DFT results

Q: What does DD-PBE0 on HSE06 geometries give for Zn on Ga's site next to Zn on Ga's site in InGaZnO4 in P2/m (Ga and Zn ordered in rows, charge +1, spin 3/2, about Cs symmetry)?
A: The summed spin population Σρ(Ga) is -0.02 electrons, the summed spin population Σρ(In) is -0.01 electrons, the summed spin population Σρ(O) is 3.00 electrons and the summed spin population Σρ(Zn) is 0.04 electrons.

Task: estimate the DD-PBE0 on HSE06 geometries result for a nitrogen-on-gallium antisite in wurtzite GaN in No. 186 (q = +1, S = 1/2, approximately C_3v symmetry).
Answer: summed spin population Σρ(Ga) 0.08 electrons and summed spin population Σρ(N) 0.92 electrons

Q: What does r2SCAN on HSE06 geometries give for the gallium vacancy in β-Ga2O3 in No. 12 (charge state -2, total spin 1/2, Ga site with CN = 4 (avg. Ga–O 1.84 Å), point group ≈ Cs) (remark: the state is in doubt)?
A: The summed spin population Σρ(Ga) is -0.02 electrons and the summed spin population Σρ(O) is 1.02 electrons.

Task: estimate the PBEsol on HSE06 geometries result for a gallium substitutional on silicon in β-Si3N4 (0 charge state, S = 1/2, symmetry close to Cs).
Answer: summed spin population Σρ(Ga) 0.00 electrons, summed spin population Σρ(N) 0.99 electrons and summed spin population Σρ(Si) 0.01 electrons

Task: estimate the DD-PBE0 on HSE06 geometries result for a gallium substitutional on hafnium in ZrHfO4 in No. 7 (polar orthorhombic phase, alternating Hf/Zr (001) layers, charge state 0, S = 1/2, approximately C1 symmetry) (remark: a lower, rearranged state exists).
Answer: summed spin population Σρ(Ga) -0.01 electrons, summed spin population Σρ(Hf) -0.01 electrons, summed spin population Σρ(O) 1.03 electrons and summed spin population Σρ(Zr) -0.01 electrons

Task: estimate the r2SCAN on HSE06 geometries result for the gallium self-interstitial in zinc-blende GaP in No. 216 (defect charge +2, electron spin 1/2, local symmetry close to T_d).
Answer: summed spin population Σρ(Ga) 0.61 electrons and summed spin population Σρ(P) 0.39 electrons

Q: What does PBEsol on HSE06 geometries give for a gallium substitutional on silicon in alpha-quartz SiO2 (net charge +1, spin quantum number 1, approx. C1 local symmetry) (remark: HSE06, which gave the structure, may spread the hole too far)?
A: The summed spin population Σρ(Ga) is -0.01 electrons, the summed spin population Σρ(O) is 2.04 electrons and the summed spin population Σρ(Si) is -0.03 electrons.

Q: What does r2SCAN on HSE06 geometries give for gallium at a substitutional site adjacent to indium at a substitutional site in diamond cubic Si (q = -1, S = 1/2, approximately C_3v symmetry)?
A: The summed spin population Σρ(Ga) is 0.27 electrons, the summed spin population Σρ(In) is 0.21 electrons and the summed spin population Σρ(Si) is 0.52 electrons.

Task: estimate the r2SCAN on HSE06 geometries result for a gallium substitutional on titanium in rutile TiO2 in No. 136 (net charge +1, S = 1 spin state, roughly Cs-symmetric).
Answer: summed spin population Σρ(Ga) -0.01 electrons, summed spin population Σρ(O) 2.15 electrons and summed spin population Σρ(Ti) -0.14 electrons

Task: estimate the r2SCAN on HSE06 geometries result for a gallium substitutional on zinc adjacent to the zinc vacancy in wurtzite ZnO in No. 186 (net charge +1, S = 1 spin state, roughly Cs-symmetric).
Answer: summed spin population Σρ(Ga) 0.00 electrons, summed spin population Σρ(O) 1.83 electrons and summed spin population Σρ(Zn) 0.17 electrons